Calculations on the sublimation 1/2 Al2(NEt2)2(tBu)2Cl2(s) → AlC8ClH19N(g) (molecular crystal, space group P-1, 1 formula unit per primitive cell, hypothetical packing copied from the Ga analogue) with r²SCAN-D4//rev-vdW-DF2 (remark: the same calculation in rev-vdW-DF2 missed its lab check on differences between like compounds) yield an electronic sublimation energy (no vibrational corrections) of 188.1 kJ mol⁻¹ and an enthalpy of sublimation at 298 K of 182.2 kJ mol⁻¹. Calculations on the reaction H(g) + Br* → HBr(g) (abstraction by a radical) at a surface Si atom on Si(111)-Br surface (1.15 nm² cell) with HSE06-D3(BJ)//r²SCAN+rVV10 with a CCSD(T) cluster correction (remark: not checked against measurements) yield an energy of the separated products relative to the separated reactants of -0.37 eV, a reaction energy ΔE, separated reactants → adsorbed products (before desorption) of -0.66 eV and an energy required to desorb the gaseous product of 0.29 eV. Calculations on the reaction Si-C + H2O → Si-OH + H-C of one molecule with one Si-C bond in SiBCN glass (H atomic fraction 8%, model stoichiometry Si₂₈B₂₄N₅₄C₈H₁₀) (at one 1.81 Å bond picked as typical, with the attacked Si bonded to 2 N and 2 C, and the leaving C to 2 B and 2 Si at angles of 81°, 104° and 132° to the bond) with transition-state theory on r²SCAN+rVV10 (remark: not checked against measurements; the glass is a bond-switching model; other bonds change too; the attacked bond doesn't fully break; no tunnelling or back reaction) yield a lg A at 25 °C (prefactor A in s⁻¹, incl. ZPVE contribution) of 13.3, a lg A at 400 °C (prefactor A in s⁻¹, incl. ZPVE contribution) of 12.3 and a lg A at 900 °C (prefactor A in s⁻¹, incl. ZPVE contribution) of 12.0. Calculations on the 180° domain wall on the (101̄0) plane in wurtzite GaP (the zigzag inversion boundary IDB*) with r²SCAN+rVV10 (remark: this method missed its lab check) yield a normal expansion at the domain wall, δ⊥ of 7 pm. Calculations on N(CH₃)₃* dissociation to CH₃N(CH₂)CH₃* + H* at the (110) surface of tungsten with harmonic transition-state theory on rev-vdW-DF2 (remark: this method missed its lab check on barriers) yield a log10 k_fwd (s⁻¹) at 200 °C of 8.0, a log10 k_fwd (s⁻¹) at 300 °C of 8.8, a log10 k_fwd (s⁻¹) at 400 °C of 9.4, a common logarithm of the rate constant of the back reaction in s⁻¹ per site, at 300 °C and unit coverages of 0.5 and a log10 of the reactive sticking coefficient at 300 °C of 0.0. With r²SCAN, we obtain for Si_Ni-V_Ni pair in cubic Ni3 Si1 [Pm3̄m, no. 221] (remark: not checked against measurements; uses lower magnetic states in which it wasn't relaxed) a migration volume ΔVm of 1.4 Å^3, a harmonic transition state theory (hTST) attempt frequency of 25 THz and an absolute value of the saddle-point imaginary phonon frequency of 4.6 THz. With GGA-PBEsol, we obtain for a rhenium-site vacancy in orthorhombic Al6 Re1 [Cmcm, no. 63] (remark: the same calculation in r2SCAN missed its lab check on diffusion in compounds) an effective defect formation energy in the stoichiometric compound at 300 °C of 1.22 eV. Calculations on the reaction MoO2Cl2 → MoO2Cl* + Cl* at a full inhibitor layer of 3-hexyne (bound by hexyne → C6H9* + ½ H2; 3.3 per nm²) on bare Mo(110) (1.54 nm² cell) with rev-vdW-DF2//r²SCAN+rVV10 (remark: not checked against measurements; the top may be a constrained point on the way into the layer) yield an apparent activation energy relative to the separated reactants of 0.16 eV. Calculations on the product-side complex on the gas-phase ligand-exchange pathway from WO₂Cl₂ + AlI₃ to WO₂ClI + AlClI₂ (singlet) with ωB97M-V//ωB97X-D3(BJ) (remark: not checked against measurements) yield an enthalpy change from the free reactants at 298 K of -113.8 kJ mol⁻¹. Calculations on a C atom (bonded to 2 H, O and C; C-O 1.46 Å, C-C 1.51 Å) of intact adsorbed Si(OEt)4 on pristine am-InGaZnO₄ surface (coverage 0.86 per nm²) with PBEsol ΔSCF on r²SCAN+rVV10 geometries (remark: its lab check passed, but had no case like this; one small patch, and a learned potential made the glass; at best metastable, as a reacted form is lower) yield an EB(C 1s) (adsorbate-free surface E_vac = 0, calibrated to one experimental line) of 292.23 eV. With RPBE//rev-vdW-DF2, we obtain for Co(CH₂CHCH₂)(CO)* → Co(CO)* + CH₂CHCH₂* on Co/Si-terminated CoSi(100) with 12.8 Si/nm² preadsorbed (1.17 nm² cell) (remark: the surface itself rearranges; the layer rearranges into a higher form than its reference, and a lower one may exist) an Ea from the adsorbed reactant of 1.02 eV, a reverse Ea relative to isolated adsorbed products of 1.46 eV and a difference in gas-referenced transition-state energy between the covered and clean surfaces (covered − clean) of 0.15 eV. With transition-state theory on r²SCAN+rVV10, we obtain for HfCl4 adsorbed on hydroxylated m-HfO₂(1̄11) (2.3 terminal OH/nm², 2.3 bridging OH/nm²) (1.31 nm² cell) (remark: not checked against measurements) an Arrhenius activation energy of molecular desorption at 250 °C of 2.92 eV, a log10 of the desorption prefactor of the molecularly adsorbed species in s⁻¹ at 250 °C of 17.7, a log10(k_des/s⁻¹) for molecular desorption at 150 °C of -17.1, a log10(k_des/s⁻¹) for molecular desorption at 250 °C of -10.5, a log10(k_des/s⁻¹) for molecular desorption at 350 °C of -6.0 and a log10(k_des/s⁻¹) for molecular desorption at 450 °C of -2.7. With r²SCAN+rVV10//rev-vdW-DF2, we obtain for RuOF₄* + H* → RuOF₃* + HF* on Ru(0001) (remark: this method puts whole depositions too far uphill) a ΔE_rxn (species adsorbed separately) of 0.52 eV. With r²SCAN, we obtain for V_N defect in the interface region of Si₃N₄ on Si(001) (0.1 Å into the Si from interface 1, total charge +1, reaction: among the atoms of the N vacancy + H2, a step that breaks H-H and forms Si-H and Si-H) (remark: one path at one site in one model; a more direct path may be much lower; not checked against measurements) a forward reaction barrier of 0.40 eV and an activation energy of the reverse reaction of 2.26 eV. Calculations on the gas-phase dissociative ionization e⁻ + BH(NMe2)2 → BH(NMe2)⁺ + NMe2 + 2 e⁻ with r²SCAN-D4//ωB97X-D3(BJ) (remark: not checked against measurements) yield a minimum energy thermochemically required for the reaction at 0 K of 10.98 eV. Calculations on free-standing puckered monolayer GeSe with two neighboring selenium vacancies in the same atomic plane with r²SCAN+rVV10 + SOC (remark: the same atoms are lower as another defect; such values missed their lab check) yield a (+1/0) thermodynamic transition level above the valence band edge of 0.00 eV, a (+1/0) thermodynamic transition level below the conduction band edge of 1.57 eV, a defect level ε(+1/0) with respect to the vacuum level of -4.97 eV, a (0/-1) thermodynamic transition level above the valence band edge of 1.23 eV, a (0/-1) thermodynamic transition level below the conduction band edge of 0.34 eV and a defect level ε(0/-1) with respect to the vacuum level of -3.74 eV. Calculations on the gas-phase reaction Fe(CO)4(NMe3) → Fe(CO)3(NMe3) + CO with ωB97M-V//PBE0-D3(BJ) (remark: this method missed its lab check; unsure, as CCSD(T) disagrees; a ground state's spin is unsure) yield a bond strength as the dissociation enthalpy at T = 298 K of 97.6 kJ mol⁻¹, a Gibbs free energy of reaction at 298 K and 1 bar of 40 kJ mol⁻¹, a Gibbs free energy of reaction at 500 K and 1 bar of 1 kJ mol⁻¹ and a Gibbs free energy of reaction at 700 K and 1 bar of -37 kJ mol⁻¹. Calculations on an O atom (of a hydroxyl; neighbours Zn at 2.11 Å (which has 4 O), In at 2.28 Å (5 O), In at 2.48 Å (5 O); H at 0.982 Å; 0.98 Å from the defect) at interstitial H (charge +1; as a hydroxyl; nearest metals In at 2.5 Å, Zn at 2.7 Å, In at 2.8 Å, Ga at 2.9 Å and In at 3.1 Å) in In-Ga-Zn oxide (amorphous, 2:1:2 metal atomic ratio) with LAK on r²SCAN geometries (remark: such values missed their lab check; a learned potential made the glass) yield a nuclear quadrupole coupling constant C_Q of ¹⁷O of -5.03 MHz and a η (EFG) of 0.43. With scalar-relativistic Hartree-Fock, we obtain for an isolated Ge⁰–Pb⁰ atom pair (lowest electronic state found, relative to the separate atoms) (remark: not checked against measurements; lacks spin-orbit coupling, which matters here) an E_int at R = 1.1 Å of 139.8 eV, an E_int at R = 1.2 Å of 89.02 eV, an E_int at R = 1.3 Å of 57.56 eV, an E_int at R = 1.4 Å of 37.65 eV, an E_int at R = 1.5 Å of 24.81 eV and an E_int at R = 1.6 Å of 16.41 eV. Calculations on zinc- and hafnium-codoped wurtzite GaN, with 16.7% and 16.7% of cation sites occupied, respectively (stress-free, one quasi-random Ga32Zn8Hf8N48 cell, lowest unconstrained path found for polarization reversal in 48 formula units) with GGA-PBEsol (remark: not checked against measurements) yield a switching barrier Eb of 81.4 meV per formula unit. With transition-state theory on r²SCAN+rVV10, we obtain for Cu adatom (single) on Cu(111), top layer Cu_3Mg in composition (remark: not checked against measurements; the added element's arrangement is assumed; the prefactor is assumed, and may be tenfold off) an exchange rate per path with a surface atom at 25 °C of 0.0018 s⁻¹, an exchange rate per path with a surface atom at 100 °C of 2.3 s⁻¹, an exchange rate per path with a surface atom at 250 °C of 8200 s⁻¹ and an exchange rate per path with a surface atom at 400 °C of 770000 s⁻¹. Calculations on Si on Pt's site in PtSi [Pnma] with PBEsol + dilute-defect thermodynamics (remark: not checked against measurements; the crystal distorts easily, so it may depend on the cell) yield a low-T effective defect formation energy, E_f^eff, for the on-stoichiometry crystal of 2.05 eV. Calculations on a surface Al atom (bonded to 6 Ni and 4 Al, and to N of the adsorbate; 0.1 Å above the adsorbate-free surface's top heavy atom; one of 2 alike) beside intact adsorbed NH on pristine NiAl (110) facet (coverage 1.08 per nm²) with r²SCAN ΔSCF on r²SCAN+rVV10 geometries (remark: its lab check passed, but had no case like this; its calibration, in a metal, may not carry over) yield an Al 2p3/2 core-level binding energy (CLBE, Fermi-level reference, aligned to one measured peak) of 72.60 eV. Calculations on the gas-phase dissociative ionization e⁻ + PH2(OMe) → PH(OMe)⁺ + H + 2 e⁻ with r²SCAN-D4//ωB97X-D3(BJ) (remark: not checked against measurements) yield a minimum energy thermochemically required for the reaction at 0 K of 11.19 eV. Calculations on the gas-phase oxygen transfer RhCp + N2O → RhOCp + N2 with ωB97X-D3(BJ) yield an entropy of activation at 298 K and 1 bar relative to the separated reactants on the triplet path of -132.3 J/(mol K) and a ZPE term in the triplet-channel enthalpy barrier referenced to infinitely separated reactants of -5.3 kJ mol⁻¹. Calculations on the reaction N-H* + Hf(NEtMe)4 → N-Hf(NEtMe)3* + HNEtMe (Hf(NEtMe)4 = tetrakis(ethylmethylamido)hafnium) on AlN(0001) with a mixed 3:1 NH₂:NH₃ termination, one group on every top Al atom (1.00 nm² cell, gas at 10 Pa) with transition-state theory on ωB97M-V//r²SCAN+rVV10 (remark: r2SCAN+rVV10 missed its lab check on sticking probabilities; crowded by its periodic images; the polar slab has an unscreened field) yield an activation energy for reaction out of the adsorbed state from the Arrhenius equation at 250 °C of 0.97 eV, a common logarithm of the forward reaction rate coefficient (per second, from the adsorbed state) at 250 °C of 1.8, a log10 of the reverse rate constant in s⁻¹ at 250 °C of 11.9 and a log10 of the reaction probability per impingement at T = 250 °C of -8.1. Calculations on the band of the C-C stretch of CH bonded to two C and Hf (mixed with the bend of CH bonded to two C and Hf; C-C stretch of CH3 bonded to C; the 3rd highest in wavenumber of 3 such; one mode per cell) at the reacting site after the step N-H* + Hf(MeCp)2Me(OMe) → N-Hf(MeCp)2(OMe)* + CH4 on β-Si₃N₄(0001) with NH₂ and NH coverages of 6.0 and 6.0 nm⁻² (1.5 nm² cell) with GGA-PBEsol (remark: not checked against measurements; the product may have lower forms) yield an IR intensity per cell from the dynamic dipole normal to the surface of 0.2 km/mol. Calculations on a Ga atom (bonded to 4 O; 2.15 Å from the defect) at an O vacancy holding one H (charge -1; as H on metal; the missing O was bonded to 2 In and 1 Ga; nearest metals In at 1.4 Å, In at 1.9 Å, Ga at 2.2 Å, In at 3.4 Å and In at 3.4 Å) in amorphous In-Ga mixed oxide with a molar In-to-Ga ratio of 2:1 with HSE06 on r²SCAN geometries (remark: such values missed their lab check; a learned potential made the glass; metals trap two of the electrons, and in HSE06 such forms are almost never as stable as charge +1) yield a quadrupole interaction constant C_Q of the ⁷¹Ga nucleus of -8.4 MHz. Calculations on Ru⁻ formation from gaseous Ru(C₆H₆) by electron attachment with loss of neutral C₆H₆ with ωB97M-V//ωB97X-D3(BJ) (remark: not checked against measurements; an atom's spin-orbit lowering may be too small) yield a minimum energy thermochemically required for the reaction at 0 K of 0.96 eV. Calculations on ZrO₂ + 6.25 at.% Sc (cation basis), orthorhombic Pbca, antipolar, with 1.56% of O sites empty to balance the dopant charge (clamped to the polar phase's (001) plane at +3% biaxial strain, in its own lowest orientation, one quasi-random Zr30Sc2O63 cell) with r²SCAN+rVV10 yield an effective coordination of Sc atoms of 6.2, an average bond length lav of Sc of 2.168 Å, an effective coordination of Zr atoms of 6.7, an average bond length lav of Zr of 2.164 Å, an effective coordination of O atoms of 3.4 and an average bond length lav of O of 2.162 Å. With ωB97M-V//r²SCAN+rVV10, we obtain for the reaction O-[C5H13O2Si]* + Mo(NtBu)2(NMe2)2 → O-Mo(NtBu)2(NMe2)* + [C5H13O2Si]NMe2 (Mo(NtBu)2(NMe2)2 = bis(tert-butylimido)bis(dimethylamido)molybdenum) at a full inhibitor layer of trimethoxy(propyl)silane (bound by Si(nPr)(OMe)3 + H* → SiC5H13O2* + CH4O; 2.8 per nm²), less one molecule per cell, on amorphous SiO₂ with 4.1×10¹⁴ OH/cm² (1.45 nm² cell) (remark: not checked against measurements; one patch of a glass that a learned potential made; the slab has a lower form) a reaction energy from the separated reactants to the adsorbed products of 0.55 eV. Calculations on an isolated F⁰–Ba⁰ atom pair (lowest electronic state found, positive if the Ba end is positive) with scalar-relativistic r²SCAN yield a dipole moment at a separation of 1.8 Å of 0.43 D.